[r²SCAN] tetragonal Al₃Co₂Mn [P4/mmm, tetragonal]: density of states within about 0.4 eV of the Fermi level = 0.403 states/eV per atom, spin polarisation near the Fermi level = -29.90 %, largest spin moment on one atom = 2.502 μB
[PET-OMat-S (machine-learned potential)] monoclinic AlIn₃N₃P [Cm, monoclinic]: volume = 16.7 Å³ per atom
[HSE] Pd3Ni3Ge2Si [P-62m], (10-10) surface, 10.7 Å film: density of states within about 0.2 eV of the Fermi level = 0.272 states/eV per atom
[r²SCAN] tetragonal BaBiLa [I4/mmm, tetragonal]: calculated band gap = 0.00 eV
[GGA-PBEsol] orthorhombic C₄NbScZr₂ [Imma, orthorhombic]: density of states within about 0.4 eV of the Fermi level = 0.186 states/eV per atom
[HSE] monoclinic GeO₄Ti [C2/m, monoclinic], (100) face, 4.7 Å thick: surface energy = 1.29 J/m²
[GGA-PBEsol] tetragonal CoNb₂Rh [P4/mmm, tetragonal] (remark: without LO-TO splitting): highest zone-center phonon = 231 cm⁻¹
[r2SCAN+rVV10] ZnC2O4 [P21/c], Cd substituting for Zn, 1 in 4: substitution energy = 0.60 eV
[SevenNet-l3i5 (machine-learned potential)] hexagonal LaO₃Sc [P6̄m2, hexagonal], neutral O monovacancy, relative to the pure elements, supercell of 45 atoms: formation energy = 4.17 eV
[SCAN] tetragonal AlPt₅Si [P4/mmm, tetragonal], neutral Pt monovacancy (12-fold site), relative to the pure elements, supercell of 28 atoms (remark: doubtful: it includes the strain energy of another functional's geometry): formation energy = 1.28 eV
[GGA-PBEsol] monoclinic PSbSnZn [Cc, monoclinic], (010) face, 12.7 Å thick: electron affinity = 4.48 eV
[HSE] tetragonal CoNiTiZn [I4̄m2, tetragonal], (100) face, 5.8 Å thick: work function = 4.19 eV
[AM05] cubic Co₃Sn₇ [Im3̄m, cubic], neutral Sn monovacancy (7-fold site), Co-rich environment, 40 atoms per supercell (remark: doubtful: it includes the strain energy of another functional's geometry): formation energy = 0.04 eV
[DFT-LDA] Ti2NbMo3 [Amm2]: calculated band gap = 0.00 eV
[r²SCAN] monoclinic Pd₂S₄U [C2/c, monoclinic], neutral Pd monovacancy, 28-atom supercell: net spin moment of the cell = 6 μB, largest spin moment on one atom = 1.881 μB
[r²SCAN] orthorhombic C₄NZr₅ [Immm, orthorhombic]: volume = 12.9 Å³ per atom
[optB86b-vdW] tetragonal Nb₂Ti [I4/mmm, tetragonal], Ta substituting for Ti, site fraction 1/9: density of states within about 0.4 eV of the Fermi level = 1.588 states/eV per atom
[PET-OMat-S (machine-learned potential)] Na2Sb2Se3S [Pm]: transverse speed of sound in a polycrystal = 2.055 km/s, elastic Debye temperature = 230.2 K
[r2SCAN+SOC] trigonal N₄NbTa₇ [P3m1, trigonal], neutral Ta self-interstitial, relative to the pure elements, supercell of 48 atoms (remark: doubtful: it includes the strain energy of another functional's geometry): formation energy = 9.19 eV
[HSE] orthorhombic STe₃Zn₄ [Amm2, orthorhombic], neutral S monovacancy, 32-atom supercell: mean outward shift of the defect site's first shell of neighbours = 0.029 Å, largest shift of a host atom = 0.662 Å
[r²SCAN] monoclinic Pt₇Ta [C2/m, monoclinic], neutral O interstitial defect, Ta-rich environment, 32 atoms per supercell: formation energy = 1.31 eV
[r²SCAN] orthorhombic NiPt₃ [Pmmm, orthorhombic], (110) face, 6.6 Å thick: density of states within about 0.2 eV of the Fermi level = 1.075 states/eV per atom, spin polarisation near the Fermi level = -54.36 %, largest spin moment on one atom = 1.225 μB
[GGA-PBEsol] Sr2TiMnSe6 [P-3m1]: density = 5.371 g/cm³, mean distance to the nearest neighbour = 2.625 Å, lattice constant a = 6.802 Å, lattice constant c = 5.802 Å, mean distance from Sr to its 12 nearest neighbours = 3.437 Å
[MACE-MPA-0 (machine-learned potential)] orthorhombic Pb₅SSe₂Te₂ [Imm2, orthorhombic]: lowest optical phonon at the zone centre (negative if imaginary) = -69.82 cm⁻¹